formula  symmetry  system  method  remark  result
burpalite (ZrCaNa₂Si₂O₇F₂)  -  O vacancy, site multiplicity 4, Wyckoff letter e, coordinates 0.13 0.52 0.23  DD-RSH-CAM  further charges may be stable  (0/2+) thermodynamic transition level above the valence band edge 5.61 eV; (0/2+) thermodynamic transition level below the conduction band edge 3.87 eV
GaZn₂CuS₄  I4̄2m  Ga vacancy  HSE06  -  (-/0) thermodynamic transition level above the valence band edge 1.05 eV; (-/0) thermodynamic transition level below the conduction band edge 1.58 eV; (2-/-) thermodynamic transition level above the valence band edge 1.13 eV; (2-/-) thermodynamic transition level below the conduction band edge 1.50 eV; (3-/2-) thermodynamic transition level above the valence band edge 1.59 eV; (3-/2-) thermodynamic transition level below the conduction band edge 1.04 eV
Ca3N2  R-3c  P on N's site  r²SCAN with HSE06 band edges  -  (0/+) thermodynamic transition level above the valence band edge 0.22 eV; (0/+) thermodynamic transition level below the conduction band edge 1.49 eV
4H-silicon carbide  -  Co substitutional on Si, 2b site (1/3, 2/3, 0.25)  r²SCAN with HSE06 band edges  -  (0/+) thermodynamic transition level above the valence band edge 1.32 eV; (0/+) thermodynamic transition level below the conduction band edge 1.82 eV; (-/0) thermodynamic transition level above the valence band edge 1.73 eV; (-/0) thermodynamic transition level below the conduction band edge 1.42 eV; (2-/-) thermodynamic transition level above the valence band edge 2.22 eV; (2-/-) thermodynamic transition level below the conduction band edge 0.92 eV
monoclinic HfO2  P21/c  Ca on Hf's site next to Sr on Hf's site  HSE06  the host may rearrange around Ca_Hf–Sr_Hf(0); the host may rearrange around Ca_Hf–Sr_Hf(-1)  (-/0) thermodynamic transition level above the valence band edge 0.80 eV; (-/0) thermodynamic transition level below the conduction band edge 4.88 eV
hafnium pyroarsenate  P2₁/c  O vacancy, site multiplicity 4, Wyckoff letter e, coordinates 0.46 0.07 0.36  HSE06  further charges may be stable  (0/2+) thermodynamic transition level above the valence band edge 2.17 eV; (0/2+) thermodynamic transition level below the conduction band edge 4.07 eV
K₂ZrB₂O₆  R3̄m  O vacancy  DD-RSH-CAM  -  (+/2+) thermodynamic transition level above the valence band edge 4.39 eV; (+/2+) thermodynamic transition level below the conduction band edge 3.21 eV; (0/+) thermodynamic transition level above the valence band edge 4.60 eV; (0/+) thermodynamic transition level below the conduction band edge 3.00 eV; (-/0) thermodynamic transition level above the valence band edge 6.58 eV; (-/0) thermodynamic transition level below the conduction band edge 1.01 eV
chalcostibite copper antimony disulfide  Pnma  Cu self-interstitial  r²SCAN+rVV10 with HSE06 band edges  -  (-/+) thermodynamic transition level above the valence band edge 1.22 eV; (-/+) thermodynamic transition level below the conduction band edge 0.40 eV